## KMgPO4·H2O [Pmn21]
HSE06 results
calculated direct gap E_g^dir: 6.97 eV

## Fe2O3 [P-1]
r2SCAN+U results
E_f: -1.6 eV atom⁻¹
measured: Fe2O3 (R-3c): formation enthalpy -824.2 kJ/mol

## RbEuBr3 [Pnma]
r2SCAN results
V/N: 38 Å3/atom

## NbSe2Br2 [C2/m]
r2SCAN results
E_f: -0.9 eV atom⁻¹

## FeNiPt2 [P4/mmm]
r2SCAN results
D_calc: 15.49 g cm⁻³
atomisation energy per atom: 5.47 eV atom⁻¹
D(E_F): 0.54 per eV per atom
measured: density 15.39 g/cm³ (ferronickelplatinum, calculated from X-ray cell)

## RbFePdF6 [F-43m]
r2SCAN linear response results
width of the magnon spectrum calculated by linear response: 231 meV
Curie-Weiss temperature from linear response: -419 K
D_sw (linear response): 825 meV Å²
mean-field T_C from linear-response exchange parameters: 733 K

## K2ZnSiTe4 [C2]
r2SCAN results
V/N: 36 Å3/atom

## CdPd2Te3 [P-3m1]
r2SCAN+rVV10 results
E_f: -0.4 eV atom⁻¹

## TlC4Cl [P1]
r2SCAN+rVV10 results
D_calc: 4.63 g cm⁻³
energy above the lowest-energy combination of other phases: 64 meV/atom
atomisation energy per atom: 6.09 eV atom⁻¹

## BiPtSe [P213]
PBEsol results
E_f: -0.4 eV atom⁻¹

## Mn2TiTcO6 [R3], transition: Curie
r2SCAN+U fit to orders, mean field results
mean-field T_C from exchange constants fitted to the energies of magnetic configurations: 525 K

## KHgInO3 [P-1]
r2SCAN results
D_calc: 6.85 g cm⁻³
energy above the lowest-energy combination of other phases: 3 meV/atom
atomisation energy per atom: 3.38 eV atom⁻¹

## LiMn2(PO4)2 [P1]
r2SCAN results
V/N: 11 Å3/atom

## CaSiP2 [Fdd2]
r2SCAN+rVV10 results
D_calc: 2.50 g cm⁻³
energy above the lowest-energy combination of other phases: 22 meV/atom
atomisation energy per atom: 4.34 eV atom⁻¹

## LuTaO4 [I41/a]
r2SCAN results
D_calc: 9.81 g cm⁻³
energy above the lowest-energy combination of other phases: 14 meV/atom
atomisation energy per atom: 7.45 eV atom⁻¹
measured: LuTaO4 (phase not stated): density 9.75 g/cm³

## HfSn2O6 [Pnnm]
HSE06 results
calculated direct gap E_g^dir: 3.70 eV